DFT results

formula  space group  case  method  remark  work function Φ [eV]
tetragonal TaAu2Cu(110) surface  P4mm  10.1 Å thick film  DFT (r2SCAN)  -  4.62
cubic TiPdNiGa(110) surface  F-43m  6.4 Å thick film  vdW-DF-cx  -  4.35
Nb2WCrC2  P4mm  (110) surface, 8.9 Å film  BLYP  -  3.86
tetragonal PdPb2(100) surface  I4/mcm  13.8 Å thick film  hybrid DFT (HSE06)  -  3.78
orthorhombic La2Cu2O5(010) surface  Pbam  20.8 Å thick film  hybrid DFT (HSE06)  -  3.98
hexagonal MgZnIn(11-20) surface  P-6m2  13.9 Å thick film  hybrid DFT (HSE06)  -  4.06
tetragonal Y3ScAg2(101) surface  P4/mmm  17.0 Å thick film  DFT (LDA)  -  3.58
VHf3NbC5  -  (010) slab, ≈9-Å-thick layer, indices in the ordered crystal's lattice basis  DFT-PBEsol  -  3.88
hexagonal HfAuAl(11-20) surface  P-6m2  8.8 Å thick film  MS1  -  4.55
orthorhombic Pt5AgZn6(010) surface  Cmmm  6.0 Å thick film  vdW-DF2  doubtful  5.07
Fe5O8  -  (110) film, about 10 Å thick  DFT (r2SCAN)  -  5.39
tetragonal ordered Hf0.5Ti0.5B2(100) surface  I-4m2  9.5 Å thick film  DFT (LDA)  -  4.81